Formula  Case  Theory  Remark  Result
P_C–H complex near the SiO2/4H-SiC(11-20) interface  2.1 Å from interface 1, 4H-SiC side  r2SCAN meta-GGA  one site in one model; not checked against measurements  reaction energy ΔE for passivation with H2 molecules as the atom reservoir (ΔE < 0 if exothermic, E_F at midgap in 4H-SiC) -0.09 eV
bare bixbyite In2O3(111)  O atom (in HO2; bonded to O, and to 2 In of the surface) of reacted H2O2 (split into HO2 (on In) and H (on O)), coverage 0.56 per nm²  r²SCAN ΔSCF on r²SCAN+rVV10 geometries  other products may be lower  initial-state component of the O 1s binding energy shift with respect to the substrate line 1.46 eV
the reaction H2* → 2 H* on Al-terminated RuAl(100) precovered with 7.4 CH3 per nm²  1.07 nm² cell  rev-vdW-DF2  this method missed its lab check on clean surfaces' barriers; a stray imaginary mode, so a lower structure may lie near  E_TS − E_IS, with the adsorbed reactant as initial state 0.97 eV
a shorted capacitor of wurtzite AlN (0001) between HfN(110) electrodes  8 cation planes thick, rock-salt HfN strained to fit the film, abrupt single-domain model  r²SCAN+rVV10  the same calculation in HSE06 missed its lab check  electron barrier Φ_e at the interface with negative bound polarization charge 2.81 eV; n-type Schottky barrier with polarisation pointing towards the interface 1.68 eV; hole barrier height for polarization directed away from the interface 2.09 eV; hole Schottky barrier height with polarization pointing toward the interface 3.22 eV
Ni(CH2CHCH2)2(ad) → Ni(CH2CHCH2)(CH2CHCH)(ad) + H(ad) on Ni-terminated δ-Ni2Si(100) (axis lengths b < a < c) with Ni precoverage 22.9 nm⁻²  surface cell area 1.05 nm²  rev-vdW-DF2  the program warned about an electronic state  C–H distance in the transition state, breaking bond 1.79 Å; abs(ν_imag) at the TS, rigid slab 585 1/cm; net charge on the adsorbate at the saddle point (Bader partitioning) -0.65 e; zero-point energy correction to the forward activation energy -0.18 eV
diamond cubic Si  Te-Te pair (Te_Si–Te_Si), charge +1, spin 1/2, about C3v symmetry, nucleus: Si with 4 Si at 2.34 to 2.36 Å, 5.75 Å from the atom with the most spin, mean of 3 alike  r²SCAN on HSE06 geometries  probably depends on the cell's size  Voronoi spin population of the atom 0.005 electrons
amorphous SiO2 with 4.1 OH per nm²  band of the symmetric N-C stretch of CH3 bonded to N (one mode per cell) at the reacting site after the step O-H* + SiMe3(NMe2) → O-SiMe2(NMe2)* + CH4, 1.5 nm² cell  DFT (PBEsol)  not checked against measurements; one small patch, and a learned potential made the glass; the product may have lower forms  infrared intensity per cell for polarization perpendicular to the surface 7.4 km/mol
the aqueous equilibrium [Mo(H2O)6]³⁺ + C6H4O2²⁻ ⇌ [Mo(C6H4O2)(H2O)4]⁺ + 2 H2O  ligand, in any protonation state: catecholate  r²SCAN-D4/SMD//B3LYP-D4 with no outer waters  the same calculation in ωB97M-V/SMD missed its lab check; the method's mean absolute error on like measurements is 10.1 log units; a structure keeps a stray imaginary mode  log₁₀ K_bind (25 °C) 41.6
N2H4* → NH2NH* + H* on Mo(110) precovered with 2.9 (CH3)3CN/nm²  surface cell area 1.75 nm²  r²SCAN+rVV10//rev-vdW-DF2  not checked against measurements  reaction energy with each species adsorbed separately -1.64 eV
Si2Cl6 adsorbed on a silicon-terminated C54 TiSi2(111) surface already carrying 3.7 N(CH3)2 per square nanometer  surface cell area 1.36 nm²  rev-vdW-DF2  -  q_Bader(ads) -0.03 e; work-function difference between the surface with and without the adsorbate 0.07 eV; highest harmonic vibrational frequency of the adsorbate 591 1/cm
COOH adsorbed on Ti5Si3(0001) exposing both Si and Ti atoms  -  rev-vdW-DF2  the program warned about an electronic state  d(O_ads–Ti_surf), shortest 2.05 Å; d(C_ads–Si_surf), shortest 1.96 Å; d(C_ads–Ti_surf), shortest 2.25 Å; adsorbate O–C bond length 1.38 Å; adsorbate O–H bond length 0.98 Å
hydroxylated hexagonal La2O3(0001) surface with 10.0 OH/nm²  reaction O-H* + TaCl5 → O-TaCl4* + HCl (first ligand exchange), 1.20 nm² surface cell  RPBE//r²SCAN+rVV10  r2SCAN+rVV10 missed its lab check on barriers; a higher saddle may lie on the way; the saddle covers only a later part of the step; the saddle may be that of another motion  transition state energy with respect to the isolated reactants -1.18 eV
amorphous In-Ga-Zn-O (In:Ga:Zn = 1:3:6)  O atom (bonded to 1 Ga and 2 Zn at 1.87 to 1.96 Å), quenched, defect-free, sample ID 7  LAK on r²SCAN geometries  such values missed their lab check; a learned potential made the glass  C_Q(¹⁷O) 4.66 MHz
the gas-phase oxidative addition Ir(Me-amd)(CO)2 + H2O → IrH(Me-amd)(OH)(CO)2  Me-amd: N,N'-dimethylacetamidinate  PW6B95-D3(BJ)//ωB97X-D3(BJ)  the same calculation in ωB97M-V missed its lab check on activation energies  ΔH‡ (298 K, singlet path, vs. separated reactants) 160.4 kJ mol⁻¹
amorphous oxide of Ga and Zn in the atomic ratio 1:1  O atom (bonded to 2 Ga and 2 Zn; to 3 Ga and 1 Zn without the defect; 1.51 Å from the defect) at an O vacancy holding one H (charge +1; as H on metal; the missing O was bonded to 1 Ga and 3 Zn; nearest metals Zn at 2.0 Å, Zn at 2.0 Å, Ga at 2.1 Å, Zn at 2.1 Å and Ga at 3.2 Å)  LAK on r²SCAN geometries  such values missed their lab check; a learned potential made the glass  C_Q(¹⁷O) -3.73 MHz
one Ge atom filling a single Si vacancy 0.7 Å beneath the Si/Ti-terminated (210) facet of TiSi  axes b < c < a  BEEF-vdW on rescaled rev-vdW-DF2 geometries  the same calculation in rev-vdW-DF2 missed its lab check on pure metals  energy to replace one silicon atom with germanium using the elemental solids as reservoirs 0.17 eV; energy change on moving the impurity to this site from an equivalent site 5.0 Å below the surface -0.33 eV